According to HSE06 hybrid DFT, substitutional Cr on the Mo site in MoTi2Si2 in P4/mbm (on 1 of 6 sublattice sites) has a substitutional energy of 1.7 eV.
According to rev-vdW-DF2, a sheet of TiSnS3Se in Pm (1 layer) has a cleaving energy of 0.3 J m-2.